First-principles data

- La8As5P in I-4, K substituting for La (9-fold site), 1 in 16: DFT-r2SCAN (remark: doubtful) substitution energy E_sub 1.2 eV
- Sr2ZnTeO6 in C2/m, N substituting for O (5-fold site), 1 in 24: DFT-HSE06 (remark: doubtful: it includes the strain energy of another functional's geometry) substitution energy E_sub 5.2 eV
- wurtzite GaP in P63mc, vanadium dopant on a Ga site, sublattice concentration 1/18: DFT-r2SCAN substitution energy E_sub 0.7 eV
- Ni3Au5 in Cmmm, Ag dopant on an Au site (site 1 of 3), sublattice concentration 1/20: DFT-PBEsol substitution energy E_sub 0.0 eV
- SnGeBi4Te8, Zr substituting for Bi (site 2 of 2) in a sheet, 1 in 8: N12 substitution energy E_sub -0.9 eV
- ZrTi3V2C6 in C2/m, Fe dopant on a vanadium site, sublattice concentration 1/6: DFT-r2SCAN substitution energy E_sub 3.0 eV
- W2VReS8 in Pmm2, Br dopant on a S site (site 4 of 4), sublattice concentration 1/16: r²SCAN+rVV10 substitution energy E_sub 1.3 eV
- Cu3PSSe3 in Cm, Cl dopant on a Se site (site 1 of 2), sublattice concentration 1/12: TM (remark: doubtful: it includes the strain energy of another functional's geometry) substitution energy E_sub -0.3 eV
- tetradymite-type Sb2SeTe2, Lu dopant on a Sb site, sublattice concentration 1/14: optB88-vdW (remark: doubtful: it includes the strain energy of another functional's geometry) substitution energy E_sub -3.4 eV
- Sr2ZnNSb in P21/m, Al substituting for Zn, 1 in 8: MACE-MPA-0 (machine-learned potential) substitution energy E_sub -0.3 eV
- La3LuO6 in Pm, N dopant on an O site (site 1 of 6), sublattice concentration 1/18: DFT-PBEsol (remark: doubtful: it relaxed to a cell whose proportions differ from the given one's by over 8%) substitution energy E_sub 5.5 eV
- berndtite (SnS2) in P-3m1, vanadium dopant on a Sn site, sublattice concentration 1/9: r²SCAN+D3(BJ) substitution energy E_sub -0.5 eV